Simulation summary

| formula | space group | case | theory | remark | result |
|---|---|---|---|---|---|
| gas-phase reaction TeCl2 + NH3 → TeCl(NH2) + HCl | - | - | transition-state theory on ωB97M-V//PBE0-D3(BJ) | not checked against measurements; the saddle lies below the separated products; the barrier from the reactants' complex may be much higher | log10(k′/s⁻¹), with k′ the pseudo-first-order rate constant at 100 Pa co-reactant and 200 °C -0.1; log10(k′/s⁻¹), with k′ the pseudo-first-order rate constant at 100 Pa co-reactant and 300 °C 0.3; log10(k′/s⁻¹), with k′ the pseudo-first-order rate constant at 100 Pa co-reactant and 400 °C 0.6 |
| Zn adatom on a free-standing 1H-WSe₂ monolayer containing a single top-layer Se vacancy | - | - | RPBE on r2SCAN+rVV10 geometries | the same calculation in r2SCAN+rVV10 missed its lab check | binding energy at the global-minimum site with respect to the free atom, positive if bound -0.25 eV; saddle-point energy for passing through, measured from the free-atom limit 4.53 eV; energy relative to an adatom on the pristine sheet at its deepest site 0.12 eV; transition-state energy for passing through the sheet, relative to an adatom on the pristine sheet 4.40 eV |
| Ru(0001) with a quarter monolayer of atomic oxygen adsorbed at hcp hollows in a (2×2) arrangement | - | Cl atom (bonded to 3 Ru of the surface; one of 2 alike) of reacted PCl3 (split into ClP (on O and Ru) and 2 × Cl (on Ru)), at a coverage of 0.99/nm² | RPBE ΔSCF on r2SCAN+rVV10 geometries | not checked against measurements; other products may be lower | Cl 2p3/2 BE shift (after adding the work function of the surface without adsorbates, reference: Cl attached to P in PCl₃ vapor) -2.76 eV |
| protonolysis reaction WOCl₄(g) + H₂O₂(g) → WO(OOH)Cl₃(g) + HCl(g) | - | - | PW6B95-D3(BJ)//ωB97X-D3(BJ) | the same calculation in ωB97M-V missed its lab check on activation energies | enthalpic barrier at 298 K from infinitely separated reactants along the singlet reaction path 22.4 kJ mol⁻¹ |
| amorphous-phase InGaZnO₄ | - | Ga atom (bonded to 4 O; 3.55 Å from the defect) at interstitial H (charge -1; as H on metal; nearest metals Zn at 1.7 Å, In at 1.9 Å, Zn at 2.4 Å, In at 3.1 Å and Ga at 3.5 Å) | r2SCAN | not checked against measurements; a learned potential made the glass; usually not the lowest form at this charge; without the cell's charged background, about 0.2 eV higher per unit of positive charge; with the core hole its sign may differ | initial-state contribution to the Ga 1s binding energy shift from the average over Ga atoms in the defect-free film 0.02 eV; Ga 1s binding energy shift in the initial-state approximation, relative to the same atom without the defect -0.15 eV |
| isolated neutral Ta–W atom pair | - | ΔE = E_pair − ΣE_atom, lowest electronic state identified | scalar-relativistic r2SCAN | not checked against measurements; lacks spin-orbit coupling, which matters here | energy relative to the separated atoms at R = 1.1 Å 152.9 eV; energy relative to the separated atoms at R = 1.2 Å 90.35 eV; energy relative to the separated atoms at R = 1.3 Å 52.34 eV; energy relative to the separated atoms at R = 1.4 Å 29.04 eV; energy relative to the separated atoms at R = 1.5 Å 14.89 eV; energy relative to the separated atoms at R = 1.6 Å 6.540 eV |
| monoclinic ZrO2 | P21/c | Cu on Zr's site, in its lowest form at each charge | DD-r2SCAN | the spin is unsure; not checked against measurements | trap level Et − Ev (-/2-) 1.71 eV; pressure dependence of the (-1/-2) level above EV, d(ET − EV)/dP 26 meV/GPa; pressure derivative of the (-1/-2) level depth below the conduction-band minimum -24 meV/GPa |
| 4-layer stack of H-MoTe2 in AbA CaC AbA BcB stacking | - | anion positions in capital letters, lowest atomic plane first | HSE06 on r2SCAN+rVV10 geometries | not checked against measurements | mean on-site electrostatic potential of layer 2 with respect to that of layer 1 (layers labeled from the bottom) 57.1 mV; mean on-site electrostatic potential of layer 3 with respect to that of layer 2 (layers labeled from the bottom) -51.1 mV; mean on-site electrostatic potential of layer 4 with respect to that of layer 3 (layers labeled from the bottom) -59.3 mV |
| a single Co adatom on Cu(110) | - | - | transition-state theory on RPBE with r2SCAN+rVV10's prefactor | the same calculation in r2SCAN+rVV10 missed its lab check on barriers; the prefactor is assumed, and may be tenfold off | hopping rate per path in the easiest direction at 25 °C 3.7e+07 s⁻¹; hopping rate per path in the easiest direction at 100 °C 3.8e+08 s⁻¹; hopping rate per path in the easiest direction at 250 °C 5.5e+09 s⁻¹; hopping rate per path in the easiest direction at 400 °C 2.4e+10 s⁻¹ |
| otherwise clean Si(001)-(2×1) with a Ge top layer | - | reaction GeH2* → Ge* + H2(g) (elimination from an adsorbed fragment; the group's H leaves with one of its own H atoms) bridging the two atoms of one dimer (Ge and Ge), 2.36 nm² surface cell | rev-vdW-DF2//r2SCAN+rVV10 | not checked against measurements; the surface rearranged as it relaxed | reaction energy to the separated products 0.31 eV; reaction energy with products still adsorbed 0.23 eV; product desorption energy 0.07 eV |
| dipolar dissociation (DD) channel e⁻ + CFCl₂I → Cl⁻ + [CFClI]⁺ + e⁻ (gas phase) | - | - | ωB97M-V//ωB97X-D3(BJ) | not checked against measurements | minimum energy thermochemically required for the reaction at 0 K 7.45 eV |
| a-InGaZnO (In:Ga:Zn = 2:1:1) | - | O atom (bonded to 2 In and 1 Ga; to 2 In, 1 Ga and 1 Zn without the defect; 3.19 Å from the defect) at an O vacancy holding one H (charge +1; as H on metal; the missing O was bonded to 1 In, 1 Ga and 1 Zn; nearest metals Zn at 1.7 Å, In at 2.1 Å, Ga at 2.5 Å, Ga at 3.0 Å and Zn at 3.6 Å) | r2SCAN | such values missed their lab check; a learned potential made the glass; includes a lasting rearrangement of the glass | nuclear quadrupole coupling constant C_Q of ¹⁷O 5.88 MHz; asymmetry ηQ of the quadrupole coupling tensor 0.24 |
| tantalum trialuminide (Al₃Ta) | I4/mmm | point defect Alᵢ, Al3Ti-type structure | r2SCAN + transition-state theory with r2SCAN vibrations | this method missed its lab check on diffusion in compounds | log₁₀(Dd / cm² s⁻¹) of the defect itself at 300 °C, perpendicular to the c axis -12.6 |
| hydrogen-terminated silicon (111) surface with a single hydrogen atom on every outermost silicon atom | - | ordered monolayer of the alkyne C20H38 (Si-H* + R-C≡CH → Si-CH=CHR*, R = octadecyl) | BEEF-vdW on rev-vdW-DF2 geometries | this kind of calculation missed its lab check | packing density with the lowest energy per molecule among 3.13, 3.91 and 5.21 3.91 molecules/nm² |
| *Ti(NH₂)Br₄ → *Ti(NH₂)Br₃ + *Br on the N/Ti-terminated TiN(100) facet | - | - | optB88-vdW//rev-vdW-DF2 | this method puts whole depositions too far uphill | ΔrE for separately adsorbed species -0.90 eV |
| Ni(iPr-amd)2 adsorbed on Al/Ni-terminated NiAl(110) precovered with 12.2 Al per nm² | - | 1.64 nm² cell, iPr-amd: N,N'-diisopropylacetamidinate | rev-vdW-DF2 | - | shortest adsorbate-to-substrate N–Al bond distance 2.04 Å; maximum C-C bond length within the adsorbate 1.54 Å; largest Ni-N bond length inside the adsorbate 2.03 Å; largest C-N bond length inside the adsorbate 1.50 Å |